DFT results

4-atom Ag cluster on the bare MgO(100) surface, most stable structure located, not reacted with the substrate
functional: rev-vdW-DF2
remark: the same calculation in r2SCAN+rVV10 missed its lab check
cluster binding energy per atom vs. separated adatoms on the surface (positive = bound): 0.96 eV
energy required to detach a single atom from the cluster onto the bare surface as an isolated adatom: 1.59 eV
ΔE per atom relative to bulk metal: 1.24 eV
cluster binding energy per atom with respect to atoms in vacuum (> 0 if bound): 1.53 eV
fragmentation energy, N → 2 + 2 atoms, both fragments adsorbed: 0.74 eV

the reaction HCO* → CO* + H* on Pt(111)
functional: harmonic transition-state theory on r2SCAN+rVV10//rev-vdW-DF2
remark: the same calculation in rev-vdW-DF2 missed its lab check on barriers
decadic logarithm of the forward rate coefficient in s⁻¹ at 200 °C: 10.6
decadic logarithm of the forward rate coefficient in s⁻¹ at 300 °C: 10.9
decadic logarithm of the forward rate coefficient in s⁻¹ at 400 °C: 11.1
log₁₀(k_−1/s⁻¹), reverse step, per site with θ = 1 for each reacting adsorbate, T = 300 °C: 0.2

CH₃* on Al/Ni-terminated NiAl(110)
functional: detailed balance with unit sticking on r2SCAN+rVV10//rev-vdW-DF2
remark: the same calculation in rev-vdW-DF2 missed its lab check on binding energies
log10 of the desorption rate constant in s⁻¹ at 200 °C: -0.6
log10 of the desorption rate constant in s⁻¹ at 300 °C: 2.4
log10 of the desorption rate constant in s⁻¹ at 400 °C: 4.4

CH₃CHNCH₃ on Si-terminated RhSi(011) in the MnP structure, indexed with b < a < c
functional: optB88-vdW//rev-vdW-DF2
remark: the same calculation in rev-vdW-DF2 missed its lab check
binding energy to the surface (negative if bound): -1.62 eV
energy of formation from CH₄(g), NH₃(g) and H₂(g): 1.79 eV

amorphous SiO₂ with a surface OH density of 4.1 nm⁻², adsorbed product of the step O-H* + O-SiH(NMe2)2* → (O)2SiH(NMe2)* + HNMe2 (earlier: SiH(NMe2)3 binds at O-H and loses NMe2 as HNMe2), adsorbed at an areal density of 0.69/nm²
functional: r2SCAN on r2SCAN+rVV10 geometries
remark: one small patch, and a learned potential made the glass; the surface is metastable, as it has a lower form; the product may have lower forms
adsorbate-induced vacuum level shift relative to the adsorbate-free surface: -0.29 eV

OH-terminated amorphous HfO₂ (6.7 OH nm⁻²), dichlorobis(cyclopentadienyl)hafnium adsorbed on a full inhibitor layer of aniline (bound by aniline + OH* → C6H6N* + H2O; 4.2 per nm²), 1.19 nm² supercell
functional: transition-state theory on ωB97M-V//r2SCAN+rVV10
remark: not checked against measurements; one patch of a glass that a learned potential made; with estimated vibrations
Ea(molecular desorption, 250 °C) in the Arrhenius rate law: 0.75 eV
150 °C rate constant for desorption as the intact molecule, as log10(k/s⁻¹): 8.7
250 °C rate constant for desorption as the intact molecule, as log10(k/s⁻¹): 10.4
350 °C rate constant for desorption as the intact molecule, as log10(k/s⁻¹): 11.5

anatase TiO2 with 4 La for Ti and 2 O vacancies in 8 formula units, lowest arrangement found, stress-free
functional: r2SCAN+rVV10
remark: this method missed its lab check; the rutile cell is probably only metastable; the rutile cell is partly reconstructed; the anatase cell is probably only metastable; the anatase cell is partly reconstructed; these methods wrongly put other TiO2 phases below rutile
E_rel (rutile reference): -226.4 meV per formula unit

rutile GeO₂, As interstitial
functional: r2SCAN with HSE06 band edges
remark: a lower state may be missing; an unsure finite-size correction; the host's gap may be too narrow
E(3+/1+) - E_VBM: 2.99 eV
E_CBM - E(3+/1+): 0.77 eV

reaction Rh(acac)(CO)2* + H* → Rh(CO)2* + Hacac* on Rh(111), Hacac: acetylacetone (enol), acac: acetylacetonate
functional: harmonic transition-state theory on optB88-vdW//rev-vdW-DF2
remark: the same calculation in rev-vdW-DF2 missed its lab check on barriers; the saddle is only one stage's, and another may be higher; DFT didn't follow the whole path
log10(kf/s⁻¹) at 200 °C, per site at unit coverages: -1.5
log10(kf/s⁻¹) at 300 °C, per site at unit coverages: 1.1
log10(kf/s⁻¹) at 400 °C, per site at unit coverages: 3.0
log₁₀(k_−1/s⁻¹), reverse step, per site with θ = 1 for each reacting adsorbate, T = 300 °C: 6.9

Mo(110)-(2×1) with 0.5 ML of O in threefold hollow sites, C atom (bonded to O and Ru, and to 3 Mo of the surface) of intact adsorbed tricarbonyl(1,3-cyclohexadiene)ruthenium, adsorbed at an areal density of 0.89/nm²
functional: PBEsol ΔSCF on r2SCAN+rVV10 geometries
remark: its lab check passed, but had no case like this; at best metastable, as a reacted form is lower
C 1s core-level binding energy (CLBE, Fermi-level reference, aligned to one measured peak): 285.01 eV

gaseous BaH2
functional: PBE0-D3(BJ)
permanent dipole moment: 6.94 D
highest occupied molecular orbital (HOMO) energy: -5.22 eV
calculated E_LUMO − E_HOMO: 3.81 eV
ZPE: 16.0 kJ/mol
standard entropy S° at 298 K: 240 J/(mol K)
harmonic IR peak position of the most intense band: 1115 cm^-1

Al (Fm3̄m, No. 225), He interstitial at the (111) intrinsic stacking fault
functional: r2SCAN (VASP)
remark: not checked against measurements
E_seg at the most favorable fault site, negative for attraction to the fault: -0.295 eV

amorphous In-Ga-Zn oxide (In:Ga:Zn = 3:2:1), In atom (bonded to 6 O at 2.03 to 2.61 Å), defect-free, quenched sample 1
functional: r2SCAN
remark: such values missed their lab check, which had only other elements; a learned potential made the glass
quadrupole coupling constant C_Q of ¹¹⁵In: -349 MHz
electric-field-gradient (EFG) asymmetry η: 0.38

wurtzite GaN with Ti on 12.5% of the cation sites and compensating vacancies on 4.17% of the cation sites, stress-free, one quasi-random Ga40Ti6N48 cell, single domain
functional: PBEsol
remark: not checked against measurements
C11: 298 GPa
C12: 123 GPa
C13: 96 GPa
C33: 301 GPa
C44: 77 GPa

elementary step CHCHCHCHCH* → CHCHCHCCH* + H* on Si-terminated MoSi₂(101̄1) (hexagonal phase)
functional: optB88-vdW//rev-vdW-DF2
remark: not checked against measurements
reaction energy with each species adsorbed separately: -0.10 eV

Si–O bond cleavage in Si(OSiH₃)₃-OH (a cluster model of SiO₂) by H₂F₃⁻ in aqueous solution, 1 M etchant, 3 more waters treated explicitly, associative channel
functional: PBE0-D3(BJ)/SMD//B3LYP-D4
remark: this method missed its lab check
ΔG of the reactant complex vs. separated reactants (25 °C): 23.2 kJ/mol
ΔG at 25 °C from the separated reactants to the first transition state (Si–F bond formation with hydrogen transfer): 62.0 kJ/mol
relative Gibbs energy of the intermediate adduct (25 °C, separated reactants taken as zero): 35.5 kJ/mol
Gibbs energy at 25 °C of the second transition state, where the silicon–oxygen bond breaks, referenced to infinitely separated reactants: 48.7 kJ/mol
relative free energy of the product complex (PC) at 25 °C, with the sum of the isolated reactants set to zero: 11.2 kJ/mol